DFT results

Q: What does DFT-r2SCAN give for the (001) surface of PtN2 in Pa-3 (7.2 Å film)?
A: The mean distance to the closest neighbouring atom is 1.509 Å, the film thickness t from the outermost nuclear positions is 6.478 Å and the shortest interatomic distance d_min is 1.252 Å.

Q: What does DFT-HSE06 give for SnGe2Se2Te(110) in Cmc21 (17.1 Å thick)?
A: The mean distance to the closest neighbouring atom is 2.635 Å, the film thickness t from the outermost nuclear positions is 16.01 Å and the shortest interatomic distance d_min is 2.515 Å.

Task: estimate the DFT-HSE06 result for a (11-20) slab of IrF3 (iridium fluoride) in R-3c (9.9 Å thick).
Answer: mean distance to the closest neighbouring atom 1.963 Å, film thickness t from the outermost nuclear positions 9.938 Å and shortest interatomic distance d_min 1.887 Å

Task: estimate the DFT-r2SCAN result for a (10-10) slab of Ba-Sr-Au compound BaSr2Au6 in P6/mmm (7.1 Å thick).
Answer: mean distance to the closest neighbouring atom 2.937 Å, film thickness t from the outermost nuclear positions 4.812 Å and shortest interatomic distance d_min 2.728 Å

Q: What does DFT-HSE06 give for a (110) slab of Fr2Se (francium selenide) in Fm-3m (8.9 Å thick)?
A: The mean distance to the closest neighbouring atom is 3.649 Å, the film thickness t from the outermost nuclear positions is 6.118 Å and the shortest interatomic distance d_min is 3.617 Å.

Q: What does DFT-r2SCAN give for a (100) slab of Ca-Cu-Al compound CaCuAl in Pnma (14.0 Å thick)?
A: The mean distance to the closest neighbouring atom is 2.637 Å, the film thickness t from the outermost nuclear positions is 13.19 Å and the shortest interatomic distance d_min is 2.403 Å.

Task: estimate the DFT-r2SCAN result for the (111) surface of Sc6In2N in Fm-3m (20.6 Å film).
Answer: mean distance to the closest neighbouring atom 2.413 Å, film thickness t from the outermost nuclear positions 18.25 Å and shortest interatomic distance d_min 2.179 Å

Task: estimate the DFT-PBEsol result for a (100) slab of Au-Cu-Ga compound Au6Cu3Ga2 in P-1 (13.7 Å thick).
Answer: mean distance to the closest neighbouring atom 2.555 Å, film thickness t from the outermost nuclear positions 11.91 Å and shortest interatomic distance d_min 2.442 Å

Q: What does DFT-r2SCAN give for Ru(0001) in R-3m (17.1 Å thick)?
A: The mean distance to the closest neighbouring atom is 2.595 Å, the film thickness t from the outermost nuclear positions is 14.83 Å and the shortest interatomic distance d_min is 2.554 Å.

Q: What does DFT-HSE06 give for a (010) slab of MgBe2Se3 (magnesium beryllium selenide) in Cc (5.8 Å thick)?
A: The mean distance to the closest neighbouring atom is 2.219 Å, the film thickness t from the outermost nuclear positions is 3.913 Å and the shortest interatomic distance d_min is 2.129 Å.

Task: estimate the DFT-r2SCAN result for the (11-20) surface of AuCoS2 in R-3m (10.0 Å film).
Answer: mean distance to the closest neighbouring atom 2.217 Å, film thickness t from the outermost nuclear positions 8.419 Å and shortest interatomic distance d_min 2.125 Å

Task: estimate the DFT-r2SCAN result for half-Heusler ZrIrAs(110) (4.3 Å thick).
Answer: mean distance to the closest neighbouring atom 2.487 Å, film thickness t from the outermost nuclear positions 2.196 Å and shortest interatomic distance d_min 2.459 Å

Task: estimate the DFT-r2SCAN result for a (110) slab of Ta-Nb-W-Ru compound TaNbWRu in F-43m (4.5 Å thick).
Answer: mean distance to the closest neighbouring atom 2.582 Å, film thickness t from the outermost nuclear positions 2.137 Å and shortest interatomic distance d_min 2.567 Å

Task: estimate the DFT-r2SCAN result for a (10-10) slab of Cr-Rh compound CrRh5 in P-62m (16.0 Å thick).
Answer: mean distance to the closest neighbouring atom 2.588 Å, film thickness t from the outermost nuclear positions 14.69 Å and shortest interatomic distance d_min 2.512 Å

Task: estimate the DFT-r2SCAN result for a (11-20) slab of TiTa2WN4 (titanium tantalum tungsten nitride) in P3m1 (7.2 Å thick).
Answer: mean distance to the closest neighbouring atom 2.093 Å, film thickness t from the outermost nuclear positions 5.728 Å and shortest interatomic distance d_min 1.980 Å

Q: What does DFT-r2SCAN give for a (11-20) slab of Fe-Co-Ni compound Fe2CoNi in R3m (3.7 Å thick)?
A: The mean distance to the closest neighbouring atom is 2.357 Å, the film thickness t from the outermost nuclear positions is 2.437 Å and the shortest interatomic distance d_min is 2.207 Å.